ωB97M-V//r2SCAN+rVV10 run on ZnEt2 adsorbed on GaN(10-10), with one NH2 on each top Ga and one H on each top N, non-dissociative adsorption, θ = 1.01 nm⁻² (remark: not checked against measurements) finished: adsorption energy E_ads (negative = exothermic) = -0.88 eV
r2SCAN with HSE06 band edges run on GaAl3P4 (space group P-43m), Cr_Ga defect, alloy with an ordered atomic arrangement (remark: this method missed its lab check) finished: highest stable charge state = 1 e
r2SCAN meta-GGA run on Zn4SeS3 (space group P-43m), Mo_i defect, alloy with an ordered atomic arrangement finished: QTAIM charge of the Mo atom with the defect in the +3 charge state = 1.28 e, QTAIM charge of the Mo atom with the defect in the +2 charge state = 0.99 e, QTAIM charge of the Mo atom with the defect in the +1 charge state = 0.72 e, QTAIM charge of the Mo atom with the defect in the 0 charge state = 0.49 e, QTAIM charge of the Mo atom with the defect in the -1 charge state = 0.61 e
DFT (PBEsol) run on amorphous SiO2 surface with 4.1 OH groups per nm², band of the C-C stretch of CH bonded to two C and Hf (one mode per cell) at the reacting site before the step O-H* + (O)2Hf(C5H5)(NMe2)* → (O)3Hf(C5H5)* + HNMe2 (earlier: HfCp(NMe2)3 binds at O-H and loses NMe2 as HNMe2, then the grafted group loses NMe2 as HNMe2 to another O-H), 1.5 nm² surface cell (remark: such values missed their lab check in r2SCAN+rVV10; one small patch, and a learned potential made the glass) finished: wave number (harmonic) = 1133 cm^-1